DFT results

HSE gives NbSe (P-6m2) a density of states N(E) averaged over approximately E_F ± 0.4 eV of 0.508 states/eV per atom. HISS gives Re substituting for Ta (Re_Ta) (site 2 of 2) in SrTa2V2O11 (Cm) (substitution level 1/4) (remark: doubtful) a calculated largest energy gap near the Fermi level of 1.789 eV.